Computed values

(010) orthorhombic SrHN surface (No. 62), 9.7 Å thin film
functional: DFT-HSE06
ionization energy: 3.2 eV

(101) tetragonal cesium bisulfide surface (No. 87), 6.0 Å thin film
functional: DFT-r2SCAN
ionization energy: 4.7 eV

tetragonal CsKPdH4 (cesium potassium palladium hydride) (No. 119), (100) surface plane, 6.1 Å thin film
functional: DFT-HSE06
ionization energy: 5.1 eV

(001) scheelite-type RbO4I surface, 12.9 Å thin film
functional: DFT-r2SCAN
ionization energy: 8.0 eV

monoclinic Mg2CdHgSe4 (magnesium cadmium mercury selenide) (No. 8), (010) surface plane, 6.4 Å thin film
functional: DFT-PBEsol
ionization energy: 5.8 eV

monoclinic Ba2SrAl2As4 (barium strontium aluminum arsenide) (No. 12), (010) surface plane, 4.2 Å thin film
functional: DFT-r2SCAN
ionization energy: 3.5 eV

rhombohedral ErTlSe2 (erbium thallium selenide) (No. 166), (11-20) surface plane, 4.1 Å thin film
functional: DFT-r2SCAN
ionization energy: 5.7 eV

monoclinic ScInZnSe3 (scandium indium zinc selenide) (No. 11), (100) surface plane, 14.6 Å thin film
functional: N12
ionization energy: 4.7 eV

(11-20) trigonal KNaGe2As2 surface (No. 156), 7.6 Å thin film
functional: DFT-r2SCAN
ionization energy: 3.2 eV

(11-20) hexagonal K6AsBi surface (No. 187), 11.9 Å thin film
functional: DFT-PBEsol
ionization energy: 2.6 eV

(101) tetragonal thorium nitride chloride surface (No. 129), 10.5 Å thin film
functional: DFT-PBEsol
ionization energy: 4.7 eV

Fr2Zn2Te3 (C2/m), (010) surface, 11.2 Å film
functional: DFT-r2SCAN
remark: doubtful: the cell's symmetry or starting geometry may have kept it from a lower structure
ionization energy: 4.1 eV

(11-20) trigonal SrCoAsO6 surface (No. 149), 4.9 Å thin film
functional: r²SCAN+rVV10
ionization energy: 7.4 eV

monoclinic UCrO4 (uranium chromium oxide) (No. 14), (001) surface plane, 8.0 Å thin film
functional: DFT-HSE06
ionization energy: 5.6 eV

hexagonal CsZnAs (cesium zinc arsenide) (No. 187), (11-20) surface plane, 10.6 Å thin film
functional: DFT-HSE06
ionization energy: 3.6 eV

rhombohedral CdHgO2 (cadmium mercury oxide) (No. 166), (11-20) surface plane, 3.5 Å thin film
functional: DFT-r2SCAN
ionization energy: 6.0 eV

(11-20) trigonal Cd2ZnS2Te surface (No. 156), 4.1 Å thin film
functional: DFT-HSE06
ionization energy: 6.4 eV

(010) orthorhombic Pb2CdSe2Te surface (No. 71), 12.1 Å thin film
functional: r²SCAN+rVV10+SOC
ionization energy: 4.5 eV

monoclinic Zr2TiS4Se2 (No. 8), two-dimensional (2D) nanosheet, number of layers: 2
functional: HSE06+D3(BJ)
remark: doubtful
ionization energy: 6.3 eV

PbO (Pnma), sheet, 2 layers
functional: DFT-HSE06
ionization energy: 5.2 eV

monoclinic Cs2NaVO4 (cesium sodium vanadium oxide) (No. 11), (010) surface plane, 9.2 Å thin film
functional: DFT-PBEsol
ionization energy: 5.3 eV

(101) tetragonal U2N2Te surface (No. 139), 3.7 Å thin film
functional: HSEsol
ionization energy: 3.0 eV

(100) orthorhombic Al5P2AsSb2 surface (No. 44), 4.1 Å thin film
functional: MS2
ionization energy: 5.8 eV

YbZn2As2 (P-3m1), (11-20) surface, 6.2 Å film
functional: DFT-r2SCAN
remark: doubtful
ionization energy: 3.7 eV